Computed values

formula; space group; theory; result
Nb4Ni4SiGe3; I4mm; r2SCAN meta-GGA; "density of states within about 0.4 eV of the Fermi level 0.694 states/eV per atom; highest zone-centre vibration of the computed cell 397.6 cm⁻¹; energy of mixing from NbNiSi and NbNiGe in the P4/nmm structure 1.016 meV/atom"
LaRuGeSi2; Fmm2; HISS; density of states within about 0.4 eV of the Fermi level 0.285 states/eV per atom